Computed values

Compound & Symmetry & System & Functional & Result \\
\hline
ordered Sc0.25In0.75N & Pm-3m & - & DFT (PBE) & mean atomic volume 12.7 A^3/atom \\
AlGa3In2SbAs5 & Cm & - & PET-OMat-S (machine-learned potential) & bulk modulus 52 GPa \\
LaLi3PSb & P3m1 & - & DFT (PBE) & E_form -0.93 eV per atom \\
NbP & I4_1md & As_P defect, -2% (001) epitaxial strain, dopant fraction 1/18 & DFT-LDA & calculated gap between the highest occupied and lowest unoccupied levels 0.000 eV \\